Relaxed structures from a DFT study of a Si vacancy near the interface of SiO2 on Si(111)

They can include metastable forms and reference structures, such as a clean host or a free molecule. Learned potentials proposed many of the starting structures, and made any amorphous part.

A periodic cell (H6O85Si181, charge -4), relaxed in r2SCAN:
272
Lattice="11.5491 0 0 0 13.3358 0 -0.2515 0.7446 30.4363" pbc="T T T"
Si 9.537 3.621 0.585
Si 7.616 0.212 0.677
Si 11.43 0.295 0.723
Si 1.849 10.275 0.739
Si 5.607 10.332 0.716
Si 9.583 10.269 0.691
Si 3.776 0.392 0.802
Si 1.942 3.456 0.77
Si 5.675 3.598 0.844
Si 0.022 6.892 0.755
Si 3.753 6.922 0.766
Si 7.613 6.846 0.869
Si 7.649 2.465 1.442
Si 7.591 9.164 1.371
Si 11.447 2.514 1.488
Si 1.889 5.719 1.526
Si 9.605 5.799 1.519
Si 3.75 9.147 1.541
Si 11.484 9.134 1.504
Si 1.842 12.524 1.456
Si 5.673 12.527 1.525
Si 9.539 12.477 1.513
Si 5.658 5.814 1.624
Si 3.812 2.503 1.776
Si 7.672 2.491 3.848
Si 7.62 9.153 3.783
Si 1.838 12.51 3.838
Si 11.433 2.516 3.884
Si 1.834 5.743 3.905
Si 9.582 5.763 3.89
Si 3.772 9.142 3.892
Si 11.469 9.138 3.862
Si 5.692 12.507 3.886
Si 9.545 12.528 3.881
Si 5.718 5.787 3.964
Si 3.787 2.489 4.07
Si 1.843 8 4.628
Si 5.711 8.04 4.649
Si 9.533 8.016 4.616
Si 3.756 11.384 4.644
Si 7.626 11.365 4.618
Si 11.464 11.374 4.623
Si 1.804 1.379 4.686
Si 5.751 1.38 4.701
Si 9.547 1.39 4.768
Si 3.775 4.726 4.755
Si 7.658 4.684 4.763
Si 11.465 4.689 4.807
Si 5.756 1.385 7.05
Si 1.832 7.993 6.986
Si 5.746 8.019 7.009
Si 9.546 8.006 6.995
Si 3.764 11.39 7.009
Si 7.634 11.391 6.985
Si 11.471 11.407 6.985
Si 1.795 1.392 7.051
Si 8.041 4.48 7.147
Si 3.785 4.657 7.084
Si 9.537 1.748 7.152
Si 11.115 4.517 7.176
Si 7.728 0.296 7.728
Si 11.356 0.309 7.743
Si 1.737 3.662 7.739
Si 5.841 3.652 7.708
Si 7.643 6.796 7.72
Si 11.466 6.817 7.713
Si 3.787 6.913 7.748
Si 1.828 10.235 7.728
Si 9.555 10.246 7.74
Si 5.707 10.261 7.749
Si 3.77 0.295 7.764
Si 9.553 3.598 9.511
Si 3.778 0.271 10.133
Si 7.635 0.278 10.084
Si 11.446 0.285 10.107
Si 1.819 3.57 10.091
Si 5.769 3.569 10.06
Si 3.785 6.912 10.1
Si 7.665 6.899 10.093
Si 11.457 6.907 10.078
Si 1.828 10.244 10.086
Si 5.712 10.266 10.11
Si 9.556 10.267 10.113
Si 3.804 2.534 10.839
Si 7.774 2.531 10.768
Si 11.333 2.556 10.769
Si 9.57 5.677 10.772
Si 3.768 9.144 10.846
Si 1.823 12.472 10.846
Si 1.847 5.799 10.865
Si 5.715 5.787 10.861
Si -0.089 9.117 10.906
Si 7.639 9.132 10.877
Si 5.722 12.491 10.894
Si 9.526 12.49 10.916
Si -0.097 2.489 13.128
Si 7.678 2.463 13.134
Si 9.587 5.818 13.134
Si 3.818 2.531 13.191
Si 1.874 5.805 13.233
Si 5.7 5.784 13.228
Si 3.765 9.15 13.19
Si 7.645 9.158 13.245
Si 1.831 12.447 13.195
Si -0.101 9.125 13.289
Si 5.71 12.49 13.264
Si 9.507 12.489 13.295
Si 1.867 1.382 13.798
Si 7.682 4.683 13.892
Si 5.698 8.033 13.919
Si 5.736 1.415 13.971
Si -0.067 4.691 13.976
Si 1.866 8.025 14.021
Si 3.769 11.359 13.994
Si 11.429 11.367 14.034
Si 9.572 1.397 14.065
Si 3.772 4.722 14.138
Si 9.512 7.985 14.087
Si 7.593 11.35 14.15
Si 1.923 1.348 16.088
Si 7.697 4.659 16.216
Si 5.692 8.038 16.242
Si 5.72 1.411 16.322
Si -0.023 4.702 16.333
Si 3.741 11.343 16.347
Si 1.885 8.034 16.383
Si 11.376 11.362 16.399
Si 9.605 1.406 16.47
Si 9.471 7.952 16.497
Si 3.776 4.727 16.594
Si 7.549 11.329 16.582
Si 0.066 13.622 17.042
Si 3.799 13.589 17.003
Si 1.815 3.452 17.125
Si 5.805 3.636 17.129
Si 7.45 6.789 17.138
Si -0.046 6.923 17.138
Si 1.767 10.273 17.077
Si 7.61 13.644 17.144
Si 9.614 3.672 17.213
Si 3.852 7.041 17.287
Si 5.557 10.152 17.258
Si 9.492 10.167 17.291
H 3.755 13.614 18.486
O 0.534 13.786 18.643
O 1.533 2.997 18.724
O 6.913 6.47 18.709
O 1.652 10.31 18.724
O 7.428 0.526 18.787
O 6.137 3.866 18.756
O 9.733 3.896 18.873
O 4.134 7.429 18.912
O 5.247 9.847 18.892
O 9.554 9.976 18.962
Si 1.196 1.633 19.522
Si 0.157 6.821 19.459
Si 6.561 5.166 19.626
Si 4.536 8.718 19.837
H 1.192 5.839 19.867
O 10.248 6.276 20.038
O 0.597 8.276 20.11
Si 1.614 9.55 20.133
O 7.956 11.679 20.132
Si 8.027 13.288 20.146
Si 9.519 4.821 20.189
O 2.532 1.091 20.27
Si 8.9 10.39 20.37
O 9.548 13.777 20.35
O 7.925 4.9 20.463
O 3.14 9.181 20.527
O 0.138 1.915 20.717
O 5.313 5.367 20.667
O 5.528 8.486 21.137
O 7.994 9.239 21.058
O 1.114 10.629 21.229
Si 10.653 0.896 21.424
O 10.043 10.735 21.447
O 7.208 13.838 21.399
O 4.763 1.411 21.549
O 10.135 4.165 21.522
Si 3.162 1.472 21.691
O -0.129 12.906 21.938
Si 6.71 9.156 22.039
Si -0.114 11.292 22.016
O 2.711 2.969 22.134
Si 5.192 5.51 22.269
Si 6.034 0.894 22.388
O 10.027 1.777 22.644
O 1.393 6.829 22.594
O 6.313 10.627 22.6
O 6.638 6.09 22.677
O 3.945 6.445 22.757
Si 10.426 3.347 22.864
O 2.655 13.784 22.852
H 0.625 7.275 22.955
O 5.109 4.108 23.077
O 0.418 3.439 23.26
O 5.583 12.985 23.284
O 6.597 2.015 23.39
O 7.094 8.404 23.448
Si 1.985 3.396 23.524
Si 2.559 6.352 23.615
O 0.009 10.851 23.556
Si 6.05 11.573 23.879
Si 7.017 6.89 24.013
O 9.674 4.006 24.12
O 2.449 4.816 24.073
Si 5.98 3.281 24.157
Si 2.277 0.712 24.415
O 8.422 6.33 24.624
O 2.351 2.304 24.659
O 0.758 13.605 24.682
O 7.211 4.071 24.808
O 4.825 11.057 24.79
O 7.342 11.762 24.85
O 2.307 10.891 24.941
H 9.873 13.084 24.878
O 2.382 7.158 25.017
Si 0.726 10.59 24.968
Si 8.638 4.765 25.072
O 5.791 6.615 25.057
O 0.594 9.026 25.29
O 5.011 2.854 25.372
O 3.32 13.254 25.358
Si 3.557 11.665 25.59
Si 11.114 13.07 25.648
Si 1.476 7.944 26.108
O 0.025 11.556 26.056
Si 7.546 11.983 26.453
O 9.092 4.665 26.614
Si 5.729 6.268 26.652
O 7.52 13.55 26.833
Si 5.075 3.247 26.947
O 8.947 11.3 26.891
O 5.791 4.703 27.032
O 0.345 7.137 26.958
O 10.949 13.981 26.952
O 7.044 7.022 27.158
O 2.481 8.605 27.187
O 6.36 11.257 27.24
O 3.77 11.441 27.175
O 4.354 6.803 27.271
O 3.615 3.314 27.598
O 5.907 2.113 27.72
O 8.467 2.43 27.77
O 10.924 3.159 27.785
O 10.632 9.374 27.782
O 1.559 1.778 27.916
Si 9.412 3.721 27.907
Si 7.305 1.352 27.974
Si 3.763 8.087 28.045
O 4.905 9.223 28.003
Si 5.028 10.831 28.017
Si -0.039 1.671 28.065
O 9.47 7.054 28.078
Si 10.91 7.788 28.092
Si 9.312 10.275 28.099
O 8.067 9.237 28.22
Si 7.971 7.625 28.309
Si 2.677 2.632 28.725
O 9.209 4.439 29.334
O 7.333 0.733 29.451
O 11.07 1.095 29.496
O 0.018 7.612 29.538
O 3.375 7.696 29.536
O 9.464 11.108 29.459
O 5.085 11.348 29.522
O 3.51 1.566 29.617
O 1.965 3.808 29.59
O 7.272 7.227 29.681
H 1.619 10.975 29.678
H 5.264 4.357 29.793

A periodic cell (H6O85Si181, charge -4), relaxed in r2SCAN:
272
Lattice="11.5491 0 0 0 13.3358 0 -0.2515 0.7446 30.4363" pbc="T T T"
Si 9.539 3.622 0.578
Si 7.613 0.206 0.67
Si 11.433 0.289 0.718
Si 1.851 10.275 0.74
Si 5.607 10.332 0.714
Si 9.584 10.265 0.689
Si 3.778 0.39 0.803
Si 1.949 3.456 0.766
Si 5.671 3.598 0.838
Si 0.027 6.896 0.751
Si 3.754 6.93 0.754
Si 7.613 6.85 0.866
Si 7.647 2.464 1.426
Si 7.591 9.165 1.373
Si 11.452 2.512 1.473
Si 1.896 5.721 1.517
Si 9.607 5.802 1.51
Si 3.752 9.149 1.545
Si 11.486 9.135 1.507
Si 1.844 12.523 1.459
Si 5.673 12.525 1.527
Si 9.539 12.473 1.506
Si 5.654 5.817 1.609
Si 3.813 2.501 1.778
Si 7.657 2.478 3.827
Si 7.62 9.155 3.785
Si 1.844 12.504 3.841
Si 11.456 2.502 3.864
Si 1.858 5.758 3.893
Si 5.698 5.803 3.947
Si 9.585 5.784 3.877
Si 3.775 9.144 3.895
Si 11.474 9.139 3.865
Si 5.693 12.502 3.887
Si 9.546 12.502 3.87
Si 3.79 2.486 4.071
Si 1.847 8.007 4.641
Si 9.536 8.029 4.626
Si 7.623 11.363 4.631
Si 11.471 11.373 4.636
Si 1.816 1.369 4.695
Si 5.747 1.371 4.708
Si 9.552 1.381 4.7
Si 7.649 4.689 4.685
Si 11.477 4.689 4.737
Si 5.714 8.046 4.661
Si 3.76 11.382 4.657
Si 3.779 4.719 4.767
Si 1.844 8.012 7
Si 5.735 8.028 7.023
Si 9.551 8.017 7.004
Si 3.772 11.382 7.021
Si 7.634 11.376 6.999
Si 11.472 11.39 7
Si 1.815 1.373 7.058
Si 5.747 1.372 7.057
Si 9.552 1.495 7.078
Si 7.775 4.622 7.063
Si 11.377 4.633 7.099
Si 3.787 4.683 7.099
Si 3.779 0.277 7.801
Si 7.672 0.257 7.81
Si 11.425 0.265 7.825
Si 1.82 3.606 7.837
Si 5.769 3.609 7.807
Si 3.787 6.928 7.79
Si 7.642 6.875 7.804
Si 11.477 6.89 7.794
Si 1.836 10.245 7.763
Si 9.555 10.248 7.777
Si 5.708 10.26 7.784
Si 9.568 3.578 8.294
Si 3.795 6.895 10.14
Si 1.83 10.255 10.121
Si 5.715 10.274 10.145
Si 3.772 0.292 10.173
Si 7.64 0.342 10.166
Si 11.428 0.375 10.188
Si 1.725 3.527 10.19
Si 5.856 3.514 10.158
Si 7.733 6.856 10.178
Si 11.413 6.879 10.161
Si 9.554 10.268 10.151
Si 8.026 2.625 10.712
Si 11.015 2.718 10.666
Si 9.594 5.464 10.731
Si 3.8 2.569 10.847
Si 1.841 5.785 10.875
Si 5.737 5.767 10.871
Si -0.087 9.111 10.92
Si 3.772 9.139 10.859
Si 7.637 9.117 10.894
Si 1.802 12.494 10.856
Si 5.723 12.508 10.906
Si 9.527 12.498 10.925
Si 11.423 2.501 13.038
Si 7.682 2.46 13.079
Si 9.589 5.824 13.086
Si 3.811 2.526 13.197
Si 1.865 5.799 13.242
Si 5.71 5.777 13.239
Si 3.766 9.152 13.203
Si 1.827 12.461 13.204
Si -0.105 9.129 13.302
Si 7.647 9.161 13.26
Si 5.707 12.499 13.275
Si 9.505 12.504 13.304
Si 1.832 1.407 13.772
Si 7.699 4.674 13.877
Si 5.699 8.03 13.922
Si 5.748 1.43 13.96
Si -0.085 4.681 13.959
Si 1.864 8.023 14.022
Si 3.766 11.366 13.996
Si 11.426 11.373 14.035
Si 9.571 1.42 14.053
Si 3.771 4.721 14.136
Si 9.512 7.972 14.085
Si 7.593 11.356 14.152
Si 1.908 1.359 16.066
Si 7.699 4.66 16.205
Si 5.691 8.041 16.244
Si 5.72 1.415 16.312
Si -0.026 4.701 16.32
Si 3.738 11.35 16.349
Si 1.884 8.036 16.385
Si 11.375 11.366 16.399
Si 9.602 1.41 16.462
Si 9.47 7.955 16.494
Si 3.776 4.727 16.59
Si 7.548 11.334 16.584
Si 0.061 13.629 17.037
Si 3.788 13.604 16.984
Si 1.811 3.456 17.117
Si 5.807 3.638 17.122
Si 7.452 6.788 17.132
Si -0.049 6.92 17.131
Si 1.765 10.276 17.076
Si 7.608 13.651 17.14
Si 9.614 3.673 17.208
Si 3.852 7.04 17.285
Si 5.556 10.157 17.256
Si 9.491 10.169 17.287
H 3.738 13.637 18.467
O 0.536 13.788 18.64
O 1.54 2.999 18.72
O 6.917 6.471 18.707
O 1.651 10.311 18.726
O 7.425 0.529 18.787
O 6.138 3.865 18.752
O 9.734 3.896 18.872
O 4.134 7.428 18.912
O 5.247 9.848 18.893
O 9.558 9.981 18.962
Si 1.2 1.636 19.513
Si 0.156 6.819 19.451
Si 6.565 5.165 19.617
Si 4.535 8.718 19.833
H 1.19 5.837 19.862
O 10.248 6.277 20.04
O 0.598 8.272 20.111
Si 1.614 9.546 20.13
O 7.955 11.681 20.136
Si 8.028 13.29 20.142
Si 9.518 4.822 20.183
O 2.532 1.093 20.27
Si 8.901 10.392 20.367
O 9.548 13.778 20.35
O 7.924 4.899 20.462
O 3.141 9.18 20.528
O 0.143 1.917 20.714
O 5.316 5.367 20.663
O 5.527 8.483 21.137
O 7.995 9.242 21.057
O 1.115 10.622 21.233
Si 10.659 0.897 21.417
O 7.212 13.837 21.401
O 10.132 4.168 21.521
O 10.041 10.737 21.45
O 4.765 1.414 21.553
Si 3.163 1.474 21.688
O -0.123 12.907 21.934
Si 6.709 9.156 22.033
Si -0.113 11.292 22.01
O 2.713 2.97 22.138
Si 5.196 5.508 22.261
Si 6.037 0.894 22.385
O 10.037 1.776 22.644
O 1.399 6.814 22.585
O 6.31 10.624 22.602
O 6.643 6.084 22.678
O 3.951 6.444 22.758
Si 10.429 3.347 22.858
H 0.619 7.25 22.93
O 2.658 13.785 22.853
O 5.112 4.107 23.074
O 0.419 3.452 23.263
O 5.584 12.986 23.287
O 6.602 2.012 23.393
O 7.096 8.404 23.445
Si 1.986 3.398 23.525
Si 2.564 6.348 23.61
O 0.009 10.86 23.556
Si 6.049 11.573 23.876
Si 7.02 6.89 24.008
O 9.673 4 24.119
O 2.458 4.815 24.081
Si 5.982 3.28 24.151
Si 2.276 0.714 24.411
O 8.422 6.328 24.627
O 2.345 2.305 24.662
O 0.758 13.604 24.682
O 7.209 4.069 24.814
O 4.827 11.06 24.796
O 2.307 10.89 24.947
O 7.342 11.759 24.851
H 9.87 13.085 24.878
O 2.384 7.161 25.009
Si 0.725 10.593 24.963
Si 8.638 4.762 25.066
O 5.794 6.619 25.057
O 0.59 9.029 25.29
O 5.011 2.853 25.368
O 3.317 13.256 25.36
Si 3.557 11.669 25.589
Si 11.114 13.068 25.642
Si 1.479 7.947 26.098
O 0.023 11.555 26.057
Si 7.547 11.985 26.45
O 9.093 4.662 26.612
Si 5.731 6.268 26.647
O 7.526 13.553 26.83
Si 5.076 3.247 26.94
O 8.948 11.302 26.892
O 5.788 4.703 27.033
O 0.352 7.139 26.958
O 10.949 13.978 26.95
O 7.047 7.017 27.162
O 2.484 8.61 27.179
O 3.771 11.446 27.176
O 4.359 6.804 27.273
O 6.365 11.266 27.25
O 3.618 3.311 27.596
O 5.909 2.115 27.718
O 8.47 2.429 27.786
O 10.927 3.158 27.79
O 10.635 9.376 27.785
O 1.559 1.773 27.923
Si 9.415 3.722 27.903
Si 7.305 1.352 27.97
Si 3.765 8.092 28.035
O 4.909 9.227 28.002
Si 5.029 10.835 28.014
Si -0.039 1.667 28.062
O 9.476 7.054 28.079
Si 10.916 7.79 28.088
Si 9.313 10.276 28.096
O 8.07 9.236 28.219
Si 7.976 7.625 28.305
Si 2.681 2.63 28.722
O 9.215 4.444 29.333
O 7.326 0.728 29.448
O 11.068 1.089 29.494
O 0.02 7.613 29.537
O 3.371 7.707 29.529
O 9.464 11.105 29.46
O 5.08 11.348 29.524
O 3.513 1.567 29.621
O 1.973 3.81 29.589
O 7.281 7.228 29.681
H 1.621 10.974 29.68
H 5.258 4.355 29.788

A periodic cell (H6O85Si181, charge -4), relaxed in r2SCAN:
272
Lattice="11.5491 0 0 0 13.3358 0 -0.2515 0.7446 30.4363" pbc="T T T"
Si 9.523 3.645 0.579
Si 7.598 0.223 0.673
Si 11.418 0.306 0.722
Si 1.824 10.307 0.732
Si 9.568 10.288 0.7
Si 5.589 10.358 0.714
Si 3.764 0.414 0.81
Si 1.934 3.477 0.762
Si 5.653 3.621 0.838
Si 0.014 6.928 0.759
Si 3.734 6.956 0.755
Si 7.597 6.884 0.866
Si 7.63 2.482 1.415
Si 7.573 9.197 1.377
Si 11.438 2.53 1.46
Si 1.879 5.742 1.508
Si 9.592 5.83 1.494
Si 3.727 9.181 1.526
Si 11.472 9.165 1.516
Si 1.832 12.547 1.463
Si 5.658 12.547 1.53
Si 9.526 12.499 1.516
Si 5.64 5.843 1.596
Si 3.799 2.525 1.777
Si 7.638 2.497 3.812
Si 11.45 2.524 3.845
Si 7.602 9.184 3.783
Si 1.831 12.524 3.844
Si 1.856 5.802 3.874
Si 5.67 5.845 3.929
Si 9.573 5.826 3.856
Si 3.756 9.177 3.872
Si 11.459 9.173 3.871
Si 5.679 12.524 3.888
Si 9.525 12.531 3.883
Si 3.775 2.514 4.069
Si 7.627 4.719 4.613
Si 1.839 8.043 4.631
Si 5.693 8.082 4.641
Si 9.523 8.063 4.619
Si 7.611 11.39 4.636
Si 11.457 11.406 4.641
Si 1.808 1.39 4.683
Si 5.734 1.392 4.696
Si 9.544 1.428 4.701
Si 11.476 4.718 4.673
Si 3.751 11.402 4.651
Si 3.765 4.747 4.751
Si 1.821 1.391 7.043
Si 5.732 1.395 7.046
Si 7.661 4.723 6.971
Si 11.447 4.724 7.019
Si 9.542 8.029 6.996
Si 1.839 8.05 6.99
Si 5.717 8.075 6.998
Si 3.767 11.399 7.019
Si 7.64 11.411 7.004
Si 11.452 11.415 7.006
Si 9.556 1.537 7.09
Si 3.773 4.731 7.08
Si 3.775 0.287 7.794
Si 7.666 0.301 7.814
Si 11.43 0.304 7.826
Si 1.827 3.622 7.816
Si 5.736 3.63 7.791
Si -0.064 6.938 7.809
Si 7.607 6.928 7.795
Si 3.78 6.972 7.793
Si 1.827 10.274 7.766
Si 5.71 10.292 7.789
Si 9.548 10.258 7.78
Si 9.537 3.759 8.014
Si 5.776 3.562 10.143
Si 7.819 6.675 10.136
Si 3.793 6.927 10.145
Si 1.779 10.204 10.122
Si 9.561 10.236 10.148
Si 7.658 0.369 10.171
Si 11.419 0.4 10.187
Si 1.833 3.574 10.172
Si 11.286 6.672 10.159
Si 5.762 10.227 10.151
Si 3.775 13.567 10.162
Si 9.57 4.671 10.442
Si 7.866 2.673 10.823
Si 3.807 2.492 10.865
Si 11.285 2.718 10.874
Si 1.838 5.823 10.873
Si 5.731 5.799 10.87
Si 7.678 8.998 10.868
Si 11.423 8.973 10.893
Si 3.772 9.162 10.86
Si 1.782 12.47 10.862
Si 5.757 12.482 10.904
Si 9.53 12.491 10.938
Si 9.625 5.691 12.933
Si -0.058 2.481 13.201
Si 3.831 2.502 13.216
Si 7.674 2.454 13.169
Si 1.879 5.771 13.245
Si 5.734 5.75 13.238
Si 3.777 9.12 13.204
Si 7.682 9.094 13.235
Si 1.833 12.413 13.21
Si 11.437 9.063 13.278
Si 5.724 12.453 13.272
Si 9.519 12.474 13.314
Si 1.889 1.341 13.827
Si 7.737 4.677 13.902
Si 5.718 8.002 13.916
Si 5.75 1.376 13.984
Si -0.076 4.689 14.008
Si 9.528 7.843 14.022
Si 1.871 7.993 14.019
Si 3.779 11.327 13.995
Si 11.43 11.314 14.028
Si 9.583 1.386 14.08
Si 3.794 4.703 14.143
Si 7.615 11.301 14.135
Si 1.943 1.322 16.114
Si 7.716 4.642 16.225
Si 5.706 8.009 16.24
Si 5.734 1.39 16.332
Si 3.751 11.321 16.349
Si -0.003 4.685 16.359
Si 1.894 8.01 16.383
Si 11.383 11.33 16.394
Si 9.618 1.387 16.483
Si 9.478 7.907 16.451
Si 3.793 4.701 16.597
Si 7.562 11.299 16.568
Si 0.075 13.594 17.046
Si 3.82 13.562 17.02
Si 1.829 3.432 17.139
Si 5.825 3.619 17.135
Si 7.465 6.767 17.144
Si -0.04 6.908 17.145
Si 1.777 10.249 17.074
Si 7.623 13.615 17.139
Si 9.629 3.656 17.227
Si 5.569 10.125 17.248
Si 3.864 7.018 17.283
Si 9.497 10.123 17.266
H 3.79 13.578 18.504
O 1.556 2.968 18.738
O 6.924 6.457 18.72
O 1.657 10.293 18.723
O 0.535 13.758 18.653
O 7.43 0.492 18.783
O 6.146 3.847 18.768
O 9.739 3.877 18.89
O 4.145 7.41 18.909
O 5.262 9.827 18.886
O 9.546 9.925 18.94
Si 1.202 1.606 19.526
Si 0.158 6.817 19.464
Si 6.571 5.151 19.631
Si 4.547 8.7 19.83
H 1.194 5.836 19.874
O 10.251 6.268 20.048
O 0.6 8.27 20.124
Si 1.625 9.538 20.133
O 7.975 11.653 20.127
Si 8.031 13.262 20.142
Si 9.524 4.811 20.196
O 2.532 1.057 20.281
Si 8.913 10.358 20.352
O 9.546 13.767 20.352
O 7.93 4.886 20.476
O 3.152 9.165 20.522
O 0.142 1.898 20.721
O 5.318 5.354 20.671
O 5.535 8.474 21.136
O 8.005 9.223 21.063
O 1.141 10.624 21.233
Si 10.653 0.883 21.424
O 10.07 10.705 21.416
O 7.206 13.806 21.396
O 10.143 4.161 21.534
O 4.767 1.404 21.552
Si 3.165 1.457 21.693
O -0.132 12.891 21.94
Si 6.716 9.148 22.035
Si -0.103 11.277 22.002
O 2.71 2.955 22.134
Si 5.195 5.499 22.27
Si 6.037 0.881 22.384
O 10.027 1.764 22.646
O 1.402 6.825 22.591
O 6.317 10.618 22.601
O 6.64 6.077 22.683
O 3.951 6.437 22.765
Si 10.429 3.333 22.868
H 0.626 7.269 22.938
O 2.663 13.772 22.861
O 5.11 4.097 23.082
O 0.419 3.42 23.274
O 5.579 12.978 23.288
O 6.606 2.004 23.385
O 7.098 8.398 23.449
Si 1.988 3.385 23.524
O 0.005 10.84 23.547
Si 2.561 6.345 23.615
Si 6.049 11.566 23.876
Si 7.02 6.885 24.011
O 9.676 3.989 24.128
O 2.448 4.808 24.071
Si 5.985 3.268 24.153
Si 2.284 0.709 24.419
O 8.424 6.322 24.624
O 2.362 2.3 24.664
O 0.763 13.607 24.688
O 7.211 4.061 24.813
O 4.826 11.049 24.793
O 2.304 10.891 24.936
O 7.339 11.762 24.852
H 9.874 13.093 24.872
O 2.38 7.147 25.021
Si 0.723 10.588 24.958
Si 8.638 4.757 25.068
O 5.795 6.619 25.062
O 0.593 9.025 25.289
O 5.019 2.837 25.372
O 3.323 13.249 25.366
Si 3.556 11.66 25.586
Si 11.114 13.07 25.642
O 0.019 11.553 26.047
Si 1.48 7.947 26.105
Si 7.539 11.998 26.451
O 9.09 4.67 26.615
Si 5.733 6.268 26.652
O 7.507 13.566 26.828
Si 5.066 3.246 26.942
O 8.944 11.328 26.899
O 5.78 4.701 27.029
O 0.349 7.154 26.974
O 10.946 13.977 26.952
O 7.054 7.008 27.164
O 2.492 8.615 27.175
O 6.357 11.274 27.246
O 3.763 11.434 27.173
O 4.366 6.811 27.282
O 3.603 3.317 27.589
O 5.89 2.119 27.737
O 8.451 2.441 27.784
O 10.911 3.158 27.796
O 10.627 9.398 27.786
O 1.546 1.784 27.93
Si 9.402 3.728 27.907
Si 7.29 1.359 27.976
Si 3.768 8.099 28.041
O 4.912 9.233 28.021
Si 5.025 10.843 28.018
Si -0.051 1.669 28.066
O 9.473 7.073 28.097
Si 10.911 7.814 28.097
Si 9.303 10.294 28.099
O 8.061 9.252 28.196
Si 7.97 7.641 28.305
Si 2.668 2.646 28.723
O 9.199 4.456 29.333
O 7.323 0.734 29.452
O 11.052 1.089 29.496
O 0.018 7.653 29.546
O 3.36 7.712 29.53
O 9.441 11.117 29.469
O 5.075 11.375 29.52
O 3.498 1.588 29.627
O 1.964 3.833 29.584
O 7.261 7.266 29.68
H 1.571 11.02 29.671
H 5.234 4.378 29.788
